{"formula": "adsorbate-free β-Si3N4(10-10)", "case": "Ru atom (bonded to 10 C, and to Si of the surface) of intact adsorbed RuCp2, adsorbed at a surface density of 0.76 × 10¹⁴ per cm²", "xc": "r2SCAN+rVV10", "shortest Ru-C bond distance [Å]": 2.17, "largest bond length d(Ru–C) [Å]": 2.27, "adsorbate–substrate bond distance d(Ru–Si) [Å]": 2.62, "Δz above the uppermost heavy atom of the adsorbate-free surface [Å]": 3.1}